{"formula": "Bi2 Ni1 Pd8 Pt1", "sg": "C2/m, No. 12", "case": "at a pressure of 6 GPa", "xc": "r²SCAN+SOC", "density of states within about 0.4 eV of the Fermi energy [states/eV per atom]": 0.788}
{"formula": "Lu1 Mg1 Ni2 P2", "sg": "P-3m1, No. 164", "case": "in the unit cell of MgLaNi2P2", "xc": "DFT-HSE06", "theoretical band-gap energy [eV]": 0.00}
{"formula": "Pt5 Ru1", "sg": "Cmmm, No. 65", "xc": "WC", "density of states within about 0.2 eV of the Fermi energy [states/eV per atom]": 1.568}
{"formula": "C4 Hf3 Mg1", "sg": "Pm-3m, No. 221", "xc": "HISS", "bulk elastic modulus [GPa]": 215}
{"formula": "Ga2NAs", "sg": "R3m", "xc": "PET-OMAD-S (machine-learned potential)", "modulus of rigidity (Hill average) [GPa]": 38.55, "polycrystalline Young's modulus (Hill) [GPa]": 101.8, "elastic stiffness coefficient c11 [GPa]": 135.3, "elastic stiffness coefficient c12 [GPa]": 72.78, "elastic stiffness coefficient c13 [GPa]": 59.95, "elastic stiffness coefficient c33 [GPa]": 205.4}
{"formula": "Mg3 Te5 Zn2", "sg": "I-4m2, No. 119", "xc": "B3PW91", "theoretical lowest direct bandgap [eV]": 2.888}
{"formula": "K2 Li2 Se1 Te1", "sg": "P4mm, No. 99", "case": "-1.2% strain applied along the [110] axis", "xc": "DFT-r2SCAN", "static εr": 8.1}
{"formula": "Br2 Cl1 Rb3", "sg": "P-3m1, No. 164", "case": "in the unit cell of Cs3ClBr2", "xc": "PBEsol+SOC", "remark": "without LO-TO splitting", "ω_max(Γ) [cm^-1]": 110}
{"formula": "Mg2 S1 Se1", "sg": "R-3m, No. 166", "xc": "DFT-PBEsol", "atomic volume [A^3/atom]": 18.8}
{"formula": "N1 Ti1 V1", "sg": "P4/nmm, No. 129", "xc": "PET-OMat-S (machine-learned potential)", "modulus of rigidity (Hill average) [GPa]": 112.5, "polycrystalline Young's modulus (Hill) [GPa]": 286.9, "elastic stiffness coefficient c11 [GPa]": 338.1, "elastic stiffness coefficient c12 [GPa]": 151.6, "elastic stiffness coefficient c13 [GPa]": 137.5, "elastic stiffness coefficient c33 [GPa]": 379.3}
{"formula": "Cd1 Mg1 S3 Te1 Zn2", "sg": "Cm, No. 8", "xc": "DFT-PBEsol", "effective mass of electrons [m_e]": 0.16}
{"formula": "A15 V3Au", "xc": "mBEEF", "theoretical band-gap energy [eV]": 0.00, "measured": "band gap = 0 eV (A15, a metal, no gap)"}
{"formula": "Bi2 In3", "sg": "P-3m1, No. 164", "xc": "DFT-PBEsol", "density of states within about 0.2 eV of the Fermi energy [states/eV per atom]": 0.377}
{"formula": "O3 Sr1", "sg": "Aea2, No. 41", "xc": "DFT-HSE06", "mass density [g/cm^3]": 3.885, "average distance from each atom to its closest neighbor [Å]": 1.709, "a [Å]": 6.080, "cell length b [Å]": 6.407, "c [Å]": 5.952, "⟨d⟩ from the Sr site to its 12 NNs [Å]": 2.813}
{"formula": "Au1 Cu1 Zr2", "sg": "P4/mmm, No. 123", "xc": "AM05", "average Fermi velocity [10⁵ m/s]": 2.417}
{"formula": "Co2 Mn1 Pt1", "sg": "P4/mmm, No. 123", "xc": "mBEEF", "magnetization M [μB per atom]": 2.01}